| formula | symmetry | case | theory | r2SCAN electron-phonon resistivity at room temperature in the lowest-resistivity direction, including any SOC correction [uOhm cm] | ratio of worst-direction to best-direction resistivity in r2SCAN, after any SOC correction | ρph(77 K) from Ziman's formula (r2SCAN, with any SOC correction) [uOhm cm] | phonon-limited TCR at room temperature [% per K] | electron transport relaxation time τtr at room temperature (Drude model, r2SCAN, incl. any SOC correction) [fs] | unscreened plasma frequency (r2SCAN, spin-orbit corrected where applicable) [eV] |
|---|---|---|---|---|---|---|---|---|---|
| Sc4TiN5 | I4/m, #87 | spin-orbit: if heavy | r²SCAN | 20.49 | 1.11 | 1.23 | 0.485 | 14.2 | 4.03 |